DFT results

- AbC BaC-stacked HfSSe on HfSe2, with HfSSe ordered Se-Hf-S from the bottom, sites lettered from the bottom, anions in capitals, strained to a common lattice: DFT (LDA) (remark: not checked against measurements) E_tot − E_tot(AbC AcB stacking) 3.48 meV per unit cell, vertical distance between the nearest atomic planes of adjacent layers 2.981 angstrom, change in electrostatic potential from the bottom vacuum to the top vacuum -59.5 mV, interlayer shear mode (SM) frequency for rigid layers 12.3 cm-1, interlayer breathing mode frequency in the rigid-layer approximation 29.7 cm-1
- bilayer of BiTeBr (Br-Bi-Te from the bottom) on BiTeBr (Te-Bi-Br from the bottom) midway between AbC AcB and AbC BaC stacking, sites lettered from the bottom, anions in capitals: rev-vdW-DF2 (remark: not checked against measurements; sensitive to the choice of valence shells) E_tot − E_tot(AbC AcB stacking) 18.99 meV per unit cell, vertical distance between the nearest atomic planes of adjacent layers 3.103 angstrom
- SnSe2 monolayer capped by SnSSe (Se-Sn-S from the bottom), with the cap layer shifted 5/6 of the long in-plane cell diagonal from AbC CbA stacking, sites lettered from the bottom, anions in capitals, strained to a common lattice, AbC AcB is at 1/3: r2SCAN+rVV10 (remark: not checked against measurements) E_tot − E_tot(AbC AcB stacking) 55.83 meV per unit cell, vertical distance between the nearest atomic planes of adjacent layers 3.597 angstrom, change in electrostatic potential from the bottom vacuum to the top vacuum -299.8 mV
- ZrSSe(S-Zr-Se)/ZrS2, halfway between AbC AcB and AbC BaC, ZrSSe on top and its atoms listed from the bottom, sites lettered from the bottom, anions in capitals, strained to a common lattice: optB86b-vdW (remark: not checked against measurements; sensitive to the choice of valence shells) E_tot − E_tot(AbC AcB stacking) 11.24 meV per unit cell, vertical distance between the nearest atomic planes of adjacent layers 3.077 angstrom